## In5NP3As in No. 44, (010) slab, 4.1 Å thick film
HSE results
CBM depth below vacuum: 4.13 eV

## InGaAl2P4 in Cm, (010) surface, 5.9 Å film
HSE06@PBE results
theoretical direct gap E_g,dir: 1.210 eV

## Ir4Pt in I4/m, (110) surface, 8.6 Å film
LDA results
work function: 5.52 eV

## ZnHgSTe in P3m1, (11-20) surface, 8.6 Å film
HSE06+D3(BJ) results
theoretical direct gap E_g,dir: 2.016 eV

## niobium phosphide (NbP) in No. 187, (11-20) slab, 6.6 Å thick film
GGA-PBEsol results
γ_surf: 2.60 J/m^2

## CaHfAs2 (calcium hafnium arsenide) in No. 166, point defect Sc_{Hf}, biaxially strained by -0.5% in the (0001) plane ({111} in cubic notation), substituted fraction 1/7
GGA-PBE results
average DOS within approximately ±0.4 eV of the Fermi level: 0.175 states/eV per atom

## Pd-In compound Pd3In in No. 221
LDA results
V/N: 15.3 Å³/atom

## Ru-Al compound RuAl2 in No. 139, (100) slab, 9.5 Å thick film
GGA-PBEsol results
work function: 4.36 eV

## Cu2Bi2Al2S3Cl8 in No. 176, point defect Sn_{Bi}, substitution level 1/4
PBE+D3(BJ) results
theoretical maximum bandgap in the neighbourhood of the Fermi energy: 0.991 eV
theoretical HOMO-LUMO gap: 0.000 eV

## HfSn3S8 in Cm
PBEsol0 results
theoretical maximum bandgap in the neighbourhood of the Fermi energy: 1.772 eV
theoretical HOMO-LUMO gap: 1.772 eV

## 6H-ZnS in P63mc, (10-10) surface, 10.9 Å film
PBE+rVV10L results
CBM depth below vacuum: 4.10 eV
experimental value: ZnS (zincblende, F-43m): electron affinity 3.9 eV

## IrNiSi2 (iridium nickel silicide) in No. 31, (100) slab, 5.2 Å thick film
vdW-DF-C09 results
average DOS within approximately ±0.2 eV of the Fermi level: 0.435 states/eV per atom